DFT results

Formula, Case, Functional, Remark, Result
"antipolar orthorhombic (Pbca) ZrO2 with La on 12.5% of the cation sites and compensating vacancies on 3.12% of the O sites, with the dopants filling adjacent cation planes in turn, normal to the polar phase's a axis", "Zr28La4O62 periodic cell, no epitaxial constraint, relaxed lattice", r²SCAN, not checked against measurements, computed band gap (counting any defect levels) 4.10 eV
rutile-phase TiO2, "(110) film strained 25% of the way to the lattice of IrO2, space group Cmm2", GGA-PBEsol, not checked against measurements, computed band gap 1.93 eV
wurtzite-type Al0.67Sc0.33N substituted with zinc on 18.8% of the cation sites and compensating nitrogen vacancies on 6.25% of the nitrogen sites, "zero stress, one Al23Sc16Zn9N45 special quasirandom structure (SQS)", GGA-PBEsol, the same calculation in HSE06 missed its lab check, computed band gap (counting any defect levels) 1.23 eV
"polar orthorhombic (Pca21) Hf0.5Zr0.5O2 with Gd on 3.12% of the cation sites, Sc on 3.12% of the cation sites and compensating vacancies on 1.56% of the O sites", "stress-free, one quasi-random Hf15Zr15GdScO63 cell", HSE, not checked against measurements; 4f levels left out, computed band gap (counting any defect levels) 4.91 eV
wurtzite Al0.67Sc0.33N with B on 16.7% of the cation sites, "(0001) film at -2% biaxial strain, one quasi-random Al24Sc16B8N48 cell, lowest unconstrained path found for polarization reversal in 48 formula units", HSE06 on r2SCAN+rVV10 geometries, -, computed band gap (at the transition state) 3.38 eV
single-layer NbOI2 sheet with the NbOI2-type lattice, "under -2% biaxial strain, relaxed from a polar initial structure", LDA, not checked against measurements; it has no polar well, computed band gap 0.54 eV
orthorhombic Pca2_1 Hf0.5Zr0.5O2 with Al and Ga on 6.25% and 6.25% of the cation sites and compensating V_O on 3.12% of the O sites, "zero stress, one Hf14Zr14Al2Ga2O62 special quasirandom structure (SQS)", HSE, not checked against measurements; the polar phase is strongly distorted, computed band gap (counting any defect levels) 5.53 eV
SrTiO3 in its perovskite form, "epitaxial (111) film, -1% in-plane biaxial strain, C2/c symmetry", r2SCAN+rVV10, not checked against measurements; its symmetry isn't settled, computed band gap 2.35 eV
antipolar orthorhombic Pbca ZrO2 with cation fractions of 12.5% gallium and 12.5% niobium, "zero stress, one Zr24Ga4Nb4O64 special quasirandom structure (SQS)", r2SCAN+rVV10, not checked against measurements, computed band gap (counting any defect levels) 3.44 eV
non-polar orthorhombic (Pbcn) HfO2 with Bi on 6.25% of the cation sites and compensating vacancies on 1.56% of the O sites, "stress-free, one quasi-random Hf30Bi2O63 cell", HSE06 on r2SCAN+rVV10 geometries, not checked against measurements, computed band gap (counting any defect levels) 4.20 eV
polar orthorhombic (Pca21) ZrO2 with Ce on 9.38% of the cation sites, "stress-free, one quasi-random Zr29Ce3O64 cell, uniform polarization reversal with oxygen crossing the cation planes, through Pbcm", HSE06 on r2SCAN+rVV10 geometries, -, computed band gap (at the transition state) 3.92 eV
polar o-ZrO2 with 12.5% of the cations replaced by Ti, "(111) growth plane, 0% biaxial strain, disorder represented by a single quasi-random Zr28Ti4O64 supercell", LDA, not checked against measurements, computed band gap (counting any defect levels) 2.97 eV